DFT results

With SevenNet-0+D3(BJ) (machine-learned potential), we obtain for SnTiS₄ (#164) ((0001) biaxial strain, ε = +0.8%) an atomic volume of 20 Å^3/atom.

Calculations on ferroelectric NbLiO₃ (#161) ([0001] axis strained uniaxially by +2.4%) with WC (remark: doubtful) yield an average electron effective mass of 1.22 m₀.

With r2SCAN meta-GGA, we obtain for AlGaInSb₃ (#8) (Cm ordered phase, 57% dissimilar pairs) a mass density of 5.130 g/cm^3, an average nearest-neighbour interatomic distance of 2.689 Å, a unit-cell edge length a of 7.699 Å, a b-axis lattice constant of 13.34 Å, a c-axis lattice parameter of 7.707 Å and a β angle of the conventional unit cell of 109.3 degrees.

Calculations on ZrCdO₂Br₂ (#99) with HSE06@PBE yield a calculated bandgap of 3.0 eV.

With DFT (PBEsol), we obtain for ZnCu₅ (#164) ((112̄0) biaxial strain, ε = +1.2%) an electronic density of states near the Fermi level (within about 0.2 eV) of 0.296 states/eV per atom, an elastic strain energy of 2.086 meV/atom and an avg. in-plane stress (+ = tension) of 2.727 GPa.

With optB88-vdW, we obtain for ordered WS₀.₅Se₁.₅ (#10) ((001) biaxial strain, ε = +1%) an elastic strain energy of 2.902 meV/atom and an avg. in-plane stress (+ = tension) of 2.205 GPa.

With MACE-MPA-0+D3(BJ) (machine-learned potential), we obtain for TaBaSbO₆ (#216) an atomic volume of 14 Å^3/atom.

Calculations on Cr₂KCs₂F₉ (#194) with PBE+U yield a unit-cell edge length a of 6.199 Å and a c-axis lattice parameter of 15.62 Å.